Simulation summary

According to DFT (PBEsol), the band of the antisymmetric Si-O stretch of O bonded to C and Si (mixed with the O-C stretch of CH3 bonded to O; 2 modes per cell) at the reacting site after the step O-H* + Si(nPr)(OMe)3 → O-Si(OMe)3* + C3H8 on (101) surface of α-cristobalite SiO2 with 4.9 Q³ silanols/nm² (A_cell = 1.6 nm²) (remark: the product may have lower forms) has an average length of the stretching bonds of 1.634 Å.